| crystal | symmetry | functional | energy of formation [eV/atom] |
|---|---|---|---|
| KAmNb6Cl18 | R3 | r²SCAN+rVV10 | -1.80 |
| Hf-Fe-Ir compound Hf₄Fe₃Ir | Pmmm, no. 47 | r²SCAN | -0.38 |
| Ca-Mn-Rh compound Ca₂MnRh₂ | C2/c, no. 15 | r²SCAN | -0.41 |
| YAuZnGa2 | I-4m2 | r²SCAN | -0.60 |
| RhPd₂Sb₄ (rhodium palladium antimonide) | C2/m, no. 12 | r²SCAN | -0.41 |
| Rh-In compound Rh₂In₃ | Immm, no. 71 | r²SCAN | -0.38 |
| GaAs₃O₉ | Cc, no. 9 | r²SCAN | -1.38 |
| Sr-Ag-Zn compound Sr₂Ag₅Zn₅ | Pmmm, no. 47 | r²SCAN | -0.21 |
| Ta6RuRh5 | Immm | r²SCAN | -0.46 |
| Sr-Y-Mg compound Sr₃YMg₄ | P4/mmm, no. 123 | r²SCAN | -0.05 |
| ZrTa₂AlC₂ (zirconium tantalum aluminum carbide) | P6₃/mmc, no. 194 | r²SCAN | -0.74 |
| Hf₃AgN (hafnium silver nitride) | Cmcm, no. 63 | r²SCAN | -0.85 |
| Ba₂AlNpTe₅ (barium aluminum neptunium telluride) | Cmc2₁, no. 36 | r²SCAN+rVV10 | -1.50 |
| Ti-Fe-Cu compound Ti₃Fe₂Cu | P4/mmm, no. 123 | r²SCAN | -0.17 |
| K₂ZrI₄Cl₂ | C2/m, no. 12 | r²SCAN+rVV10 | -1.67 |
| Ca₃AlN (calcium aluminum nitride) | Pm3̄m, no. 221 | r²SCAN | -0.59 |
| CaAgGe₂O₆ | C2/c, no. 15 | r²SCAN | -1.79 |
| LaMg₂As₂ (lanthanum magnesium arsenide) | P3̄m1, no. 164 | r²SCAN | -1.12 |
| C₁₀H₄Cl₂N₂S | P1̄, no. 2 | r²SCAN+rVV10 | 0.08 |
| Cr-Al compound Cr₅Al | Cmmm, no. 65 | r²SCAN | -0.08 |
| Rb₂GaAs₂ (rubidium gallium arsenide) | P2₁/c, no. 14 | r²SCAN+rVV10 | -0.61 |
| CsAsSe2 | P21/c | r²SCAN+rVV10 | -0.76 |
| Hf-Ti-Ta compound HfTi₃Ta | P1̄, no. 2 | r²SCAN | 0.08 |
| LiBiMgF₆ (lithium bismuth magnesium fluoride) | P3̄1c, no. 163 | r²SCAN | -3.12 |